Calculated properties

| Compound | System | Functional | Remark | Result |
|---|---|---|---|---|
| amorphous InGaZnO4 surface carrying 6.9 × 10¹⁴ OH/cm² | band of the Si-O stretch of O bonded to Ga and Si (mixed with the Ga-O stretch of O bonded to Ga and Si; one mode per cell) at the reacting site after the step O-H* + SiMe3(NMe2) → O-SiMe3* + HNMe2, 1.2 nm² supercell | rev-vdW-DF2 | not checked against measurements; one small patch, and a learned potential made the glass; the product may have lower forms | infrared intensity per cell for polarization perpendicular to the surface 68 km/mol |
| Ni in place of Cu at a Σ5 symmetric tilt grain boundary in FCC Cu (boundary plane (310), tilt axis [001]) | 0.20 nm² of GB area per Ni atom, stretched perpendicular to the GB plane at 0 K, in-plane lattice parameters fixed, bicrystal of 40 sites, 3.6 Å minimum width, GBs 12 Å apart, strain measured from the undoped bicrystal length, tension taken as positive | DFT (PBEsol) | the boundary hardly binds this guest, so it's unlikely to reach this coverage | tensile stress at 15.75% strain 18.6 GPa |
| CN adlayer on the Al/Cu-terminated (101) surface of θ-CuAl2 | 1.41 nm² surface supercell | rev-vdW-DF2 | the surface itself rearranges; at best metastable in rev-vdW-DF2; may be far too high, as forms that rebuild the surface were set aside | eΦ at an adsorbate coverage of 7.8 per nm² 5.88 eV; Δq_Bader per adsorbate (mean, negative for electron gain) at 7.8 nm⁻² -0.97 e; eΦ at an adsorbate coverage of 8.5 per nm² 6.00 eV; Δq_Bader per adsorbate (mean, negative for electron gain) at 8.5 nm⁻² -0.97 e |
| oxygen vacancy near the interface of nitridation-treated SiO2 on the polar surfaces of 4H-SiC | 5.4 Å into the amorphous SiO2 from interface 2, the C face, (000-1), of 4H-SiC against nitrided SiO2, at a site bonded to 2 Si, Fermi level at the VBM of 4H-SiC, against O2 molecules | r2SCAN meta-GGA | one site in one model; the carrier is trapped on other atoms nearby; its rebonding leaves an atom further out short of a bond; not checked against measurements | formation energy (q = +1) 4.77 eV |